DFT results

| compound | space group | case | theory | remark | result |
|---|---|---|---|---|---|
| LiZnBe2AlS5 | Cmc21, #36 | - | r²SCAN+rVV10 | - | density 2.67 g/cm³; energy above competing phases 40 meV/atom; cohesive energy 4.26 eV/atom |
| Sb16Se21S3 | P-1 | (001) surface | the study of adsorption in HSE06 (starting from r²SCAN+rVV10's structures) | on one of two sides that nearly tie; at this coverage | adsorption energy of H by HSE06 0.99 eV |